Crystal & Symmetry & Case & Method & Heat of formation [eV per atom] \\
\hline
tetragonal Sm$_{5}$Ir$_{2}$Tl & I4/mcm & nonmagnetic calculation & r²SCAN & -0.68 \\